Simulation summary

## F-terminated m-ZrO$_{2}$($\bar{1}$11) (18.0 F nm⁻²), reaction Zr* + 4 F* + Zn(C2H5)2(g) → Zr vacancy + ZrF3(C2H5)(g) + ZnF(C2H5)(g) at a top Zr atom (originally bonded to 6 F; already out on the surface, 6.4 Å from its lattice site), reconstructed surface, 1.33 nm² cell
RPBE//r2SCAN+rVV10 results
remark: r2SCAN+rVV10 missed its lab check on which materials etch; the surface has many rebuilt forms, and lower ones may exist; the surface is metastable, as it has a lower form
energy change of the overall reaction per etched atom: 2.04 eV